With r²SCAN, we obtain for C3NbTi5 (C2/m, no. 12) a surface energy γ of the lowest-energy face in its most stable termination at the carbon-rich limit of 2.28 J/m².
Calculations on V on Ge's site in Cu2GeO3 (Cc) with r²SCAN, against HSE06's band edges yield a donor ionization energy ΔED from the conduction band edge of 0.60 eV and a deepest defect level measured from the nearest band edge of 0.60 eV.
Calculations on a neutral Ag vacancy defect in Ag2Ba2Te3 (C2/m, no. 12) (Ag-rich chemical potentials) with r²SCAN yield an energy of formation of 0.71 eV.
Calculations on Al3Co2Fe3 (R3m, no. 160) with r²SCAN yield a magnetic moment of 0.00 Bohr magnetons per atom.
Calculations on Zr2PdAl2 (Pbam) (no spin) with r²SCAN yield an enthalpy of formation of -0.67 eV atom⁻¹.
Calculations on GePtTe (P213, no. 198) with HSE06 yield a HSE06 hole complexity factor of 9.1, a smallest eigenvalue of the HSE06 hole effective mass tensor of 0.22 m_0, a largest eigenvalue of the HSE06 hole effective mass tensor of 0.22 m_0, a smallest HSE06 direct gap between the top two valence bands near the band edge of 0.52 eV, an assured Nv*K* for holes (HSE06) of 9.1 and an assured hole density-of-states effective mass (HSE06) of 0.96 m_0.
With r²SCAN, we obtain for RhTi (P4/mmm, no. 123) a spin polarization of the current (negative for minority spin) of 0.00 %, a lowest intraband plasma frequency over all polarization directions of 4.84 eV, a ħω_p (largest principal component) of 6.31 eV, a ρλ figure of merit of 7.4 10⁻¹⁶ Ω m², a ρλ along the best axis of 5.9 10⁻¹⁶ Ω m² and a ρλ along the worst axis of 8.5 10⁻¹⁶ Ω m².
Calculations on BaGa2Mg4 (Cmmm, no. 65) with r²SCAN yield a bulk elastic modulus of 40 GPa.